| Formula | Symmetry | Case | Theory | Remark | Result |
|---|---|---|---|---|---|
| HfZr4CN4 | Imm2 | (010) surface, 9.1 Å film | DFT (PBEsol) | - | surface formation energy 1.7 J/m2 |
| Sn2Ge3SeTe4 | No. 160 | (11-20) facet, slab thickness = 6.5 Å | r²SCAN+rVV10 | doubtful: the cell's symmetry or starting geometry may have kept it from a lower structure | E_vac − E_VBM 5.0 eV |